Formula	Space group	Method	Result
Mo3OsBe8	P3m1	r2SCAN	unscreened Drude plasma frequency ħω_p 4.13 eV; minimum principal-axis bare plasma energy ħω_p,min 3.91 eV; lowest plasmon excitation energy 8.38 eV; solar absorptance αs (opaque) 39 %; visible light transmittance of a 10 nm film 17 %; hyperbolic window width 0.00 eV
Au₂BaGaGe	P4/nmm	r2SCAN	unscreened Drude plasma frequency ħω_p 4.67 eV; minimum principal-axis bare plasma energy ħω_p,min 4.09 eV; lowest plasmon excitation energy 11.68 eV; plasmonic quality factor −ε1/ε2 at 633 nm 0.23; solar absorptance αs (opaque) 40 %; visible light transmittance of a 10 nm film 28 %
Al₃Au₃Y	P2₁/m	r2SCAN	unscreened Drude plasma frequency ħω_p 4.34 eV; minimum principal-axis bare plasma energy ħω_p,min 3.05 eV; lowest plasmon excitation energy 13.65 eV; solar absorptance αs (opaque) 39 %; visible light transmittance of a 10 nm film 26 %; hyperbolic window width 0.00 eV
Au₃Ca₄Ge	Pmm2	r2SCAN	unscreened Drude plasma frequency ħω_p 3.54 eV; minimum principal-axis bare plasma energy ħω_p,min 2.42 eV; lowest plasmon excitation energy 11.53 eV; plasmonic quality factor −ε1/ε2 at 633 nm 0.28; solar absorptance αs (opaque) 43 %; visible light transmittance of a 10 nm film 42 %
Ni₆PdV	P4/mmm	r2SCAN	unscreened Drude plasma frequency ħω_p 3.98 eV; minimum principal-axis bare plasma energy ħω_p,min 3.83 eV; plasmonic quality factor −ε1/ε2 at 633 nm 0.56; solar absorptance αs (opaque) 28 %; visible light transmittance of a 10 nm film 13 %; hyperbolic window width 0.00 eV
Hf₅NbRu₆	Immm	r2SCAN	unscreened Drude plasma frequency ħω_p 4.10 eV; minimum principal-axis bare plasma energy ħω_p,min 3.94 eV; lowest plasmon excitation energy 12.81 eV; solar absorptance αs (opaque) 46 %; visible light transmittance of a 10 nm film 19 %; hyperbolic window width 0.00 eV
Hf2VIr3	R-3m	r2SCAN	unscreened Drude plasma frequency ħω_p 3.77 eV; minimum principal-axis bare plasma energy ħω_p,min 3.61 eV; lowest plasmon excitation energy 16.20 eV; solar absorptance αs (opaque) 41 %; visible light transmittance of a 10 nm film 14 %; hyperbolic window width 0.00 eV
AgMg5S6	C2/m	r2SCAN	unscreened Drude plasma frequency ħω_p 1.65 eV; minimum principal-axis bare plasma energy ħω_p,min 0.73 eV; lowest plasmon excitation energy 18.17 eV; solar absorptance αs (opaque) 80 %; visible light transmittance of a 10 nm film 88 %; hyperbolic window width 0.26 eV
AgAl₃Zn₃	P6₃/m	r2SCAN	unscreened Drude plasma frequency ħω_p 7.43 eV; minimum principal-axis bare plasma energy ħω_p,min 6.82 eV; lowest plasmon excitation energy 13.04 eV; plasmonic quality factor −ε1/ε2 at 633 nm 1.9; solar absorptance αs (opaque) 12 %; visible light transmittance of a 10 nm film 11 %
InMg₂PtSr	I4mm	r2SCAN	unscreened Drude plasma frequency ħω_p 5.61 eV; minimum principal-axis bare plasma energy ħω_p,min 5.47 eV; lowest plasmon excitation energy 10.40 eV; plasmonic quality factor −ε1/ε2 at 633 nm 1.2; solar absorptance αs (opaque) 29 %; visible light transmittance of a 10 nm film 42 %
Ag₃F	P2₁/m	r2SCAN	unscreened Drude plasma frequency ħω_p 4.80 eV; minimum principal-axis bare plasma energy ħω_p,min 3.19 eV; lowest plasmon excitation energy 2.59 eV; threshold photon energy ħω_ib for interband absorption 2.61 eV; optical transparency window width ΔE above the plasmon 0.02 eV; plasmonic quality factor −ε1/ε2 at 633 nm 0.54
Cu₄Ge₂La₃Sn₂	Immm	r2SCAN	unscreened Drude plasma frequency ħω_p 2.66 eV; minimum principal-axis bare plasma energy ħω_p,min 2.17 eV; lowest plasmon excitation energy 13.64 eV; solar absorptance αs (opaque) 50 %; visible light transmittance of a 10 nm film 24 %; hyperbolic window width 0.00 eV
Au₅NbPd₆	Cmmm	r2SCAN	unscreened Drude plasma frequency ħω_p 3.93 eV; minimum principal-axis bare plasma energy ħω_p,min 3.60 eV; lowest plasmon excitation energy 23.50 eV; plasmonic quality factor −ε1/ε2 at 633 nm 0.30; solar absorptance αs (opaque) 35 %; visible light transmittance of a 10 nm film 15 %
I₂La₄PdPt	P2/m	r2SCAN+rVV10	unscreened Drude plasma frequency ħω_p 2.52 eV; minimum principal-axis bare plasma energy ħω_p,min 0.90 eV; lowest plasmon excitation energy 9.66 eV; solar absorptance αs (opaque) 56 %; visible light transmittance of a 10 nm film 51 %; hyperbolic window width 0.00 eV
TaPd4In	C2/m	r2SCAN	unscreened Drude plasma frequency ħω_p 4.43 eV; minimum principal-axis bare plasma energy ħω_p,min 3.58 eV; solar absorptance αs (opaque) 42 %; visible light transmittance of a 10 nm film 22 %; hyperbolic window width 0.00 eV; mean ε2 over 800–2500 nm (interband only, no Drude term) 36
AgTe₃	I4/mmm	r2SCAN+rVV10	unscreened Drude plasma frequency ħω_p 6.44 eV; minimum principal-axis bare plasma energy ħω_p,min 3.62 eV; plasmonic quality factor −ε1/ε2 at 633 nm 0.42; solar absorptance αs (opaque) 22 %; visible light transmittance of a 10 nm film 17 %; mean ε2 over 800–2500 nm (interband only, no Drude term) 26
Au₃GeMg₄	P4/mmm	r2SCAN	unscreened Drude plasma frequency ħω_p 8.32 eV; minimum principal-axis bare plasma energy ħω_p,min 7.26 eV; lowest plasmon excitation energy 9.77 eV; plasmonic quality factor −ε1/ε2 at 633 nm 2.6; solar absorptance αs (opaque) 13 %; visible light transmittance of a 10 nm film 27 %
AuPdZn₄	C2/m	r2SCAN	unscreened Drude plasma frequency ħω_p 7.71 eV; minimum principal-axis bare plasma energy ħω_p,min 6.86 eV; lowest plasmon excitation energy 12.88 eV; plasmonic quality factor −ε1/ε2 at 633 nm 1.4; solar absorptance αs (opaque) 21 %; visible light transmittance of a 10 nm film 32 %
CuPt₃Sr₂Zn₄	P4̄m2	r2SCAN	unscreened Drude plasma frequency ħω_p 4.25 eV; minimum principal-axis bare plasma energy ħω_p,min 3.43 eV; lowest plasmon excitation energy 10.92 eV; plasmonic quality factor −ε1/ε2 at 633 nm 0.58; solar absorptance αs (opaque) 34 %; visible light transmittance of a 10 nm film 32 %
Cu₂GaPt	F4̄3m	r2SCAN	unscreened Drude plasma frequency ħω_p 8.33 eV; lowest plasmon excitation energy 14.36 eV; plasmonic quality factor −ε1/ε2 at 633 nm 1.2; solar absorptance αs (opaque) 24 %; visible light transmittance of a 10 nm film 44 %; mean ε2 over 800–2500 nm (interband only, no Drude term) 15
P₂Sc₃Se	I4/mmm	r2SCAN	unscreened Drude plasma frequency ħω_p 4.33 eV; minimum principal-axis bare plasma energy ħω_p,min 4.15 eV; lowest plasmon excitation energy 1.14 eV; optical transparency window width ΔE above the plasmon 0.00 eV; solar absorptance αs (opaque) 60 %; visible light transmittance of a 10 nm film 44 %
Ag₃Ga₅	Imm2	r2SCAN	unscreened Drude plasma frequency ħω_p 6.92 eV; minimum principal-axis bare plasma energy ħω_p,min 5.86 eV; lowest plasmon excitation energy 12.50 eV; plasmonic quality factor −ε1/ε2 at 633 nm 1.3; solar absorptance αs (opaque) 17 %; visible light transmittance of a 10 nm film 16 %
HoHg2	P6/mmm	r2SCAN	unscreened Drude plasma frequency ħω_p 5.62 eV; minimum principal-axis bare plasma energy ħω_p,min 4.81 eV; lowest plasmon excitation energy 10.76 eV; plasmonic quality factor −ε1/ε2 at 633 nm 0.23; solar absorptance αs (opaque) 40 %; visible light transmittance of a 10 nm film 30 %
CaCu₃Sr	Cmcm	r2SCAN	unscreened Drude plasma frequency ħω_p 4.63 eV; minimum principal-axis bare plasma energy ħω_p,min 4.04 eV; lowest plasmon excitation energy 7.23 eV; plasmonic quality factor −ε1/ε2 at 633 nm 0.62; solar absorptance αs (opaque) 36 %; visible light transmittance of a 10 nm film 41 %
B₂PTa₃	P6₃/mmc	r2SCAN	unscreened Drude plasma frequency ħω_p 2.76 eV; minimum principal-axis bare plasma energy ħω_p,min 2.29 eV; lowest plasmon excitation energy 22.75 eV; solar absorptance αs (opaque) 47 %; visible light transmittance of a 10 nm film 24 %; hyperbolic window width 0.00 eV
As₂PdTi₂	P6₃/mmc	r2SCAN	unscreened Drude plasma frequency ħω_p 1.78 eV; minimum principal-axis bare plasma energy ħω_p,min 1.68 eV; lowest plasmon excitation energy 18.15 eV; solar absorptance αs (opaque) 46 %; visible light transmittance of a 10 nm film 25 %; hyperbolic window width 0.00 eV
BiGaIn₄	Immm	r2SCAN	unscreened Drude plasma frequency ħω_p 5.53 eV; minimum principal-axis bare plasma energy ħω_p,min 5.01 eV; lowest plasmon excitation energy 11.28 eV; plasmonic quality factor −ε1/ε2 at 633 nm 1.2; solar absorptance αs (opaque) 18 %; visible light transmittance of a 10 nm film 12 %
Au₆Cu₅Sb	P2/m	r2SCAN	unscreened Drude plasma frequency ħω_p 5.71 eV; minimum principal-axis bare plasma energy ħω_p,min 5.48 eV; plasmonic quality factor −ε1/ε2 at 633 nm 0.99; solar absorptance αs (opaque) 26 %; visible light transmittance of a 10 nm film 32 %; hyperbolic window width 0.00 eV
BaMg₄Sr₃	P4/mmm	r2SCAN	unscreened Drude plasma frequency ħω_p 3.84 eV; minimum principal-axis bare plasma energy ħω_p,min 3.39 eV; lowest plasmon excitation energy 7.98 eV; plasmonic quality factor −ε1/ε2 at 633 nm 0.28; solar absorptance αs (opaque) 36 %; visible light transmittance of a 10 nm film 36 %
AuMoPd₄	Pmmm	r2SCAN	unscreened Drude plasma frequency ħω_p 4.98 eV; minimum principal-axis bare plasma energy ħω_p,min 3.92 eV; lowest plasmon excitation energy 8.68 eV; plasmonic quality factor −ε1/ε2 at 633 nm 0.25; solar absorptance αs (opaque) 31 %; visible light transmittance of a 10 nm film 11 %
P₂Ru₃Ta	Pmc2₁	r2SCAN	unscreened Drude plasma frequency ħω_p 2.00 eV; minimum principal-axis bare plasma energy ħω_p,min 1.28 eV; solar absorptance αs (opaque) 45 %; visible light transmittance of a 10 nm film 15 %; hyperbolic window width 0.00 eV; mean ε2 over 800–2500 nm (interband only, no Drude term) 27
AgGa₄Y₂Zn₃	P4̄m2	r2SCAN	unscreened Drude plasma frequency ħω_p 5.00 eV; minimum principal-axis bare plasma energy ħω_p,min 4.76 eV; lowest plasmon excitation energy 13.58 eV; plasmonic quality factor −ε1/ε2 at 633 nm 0.14; solar absorptance αs (opaque) 38 %; visible light transmittance of a 10 nm film 21 %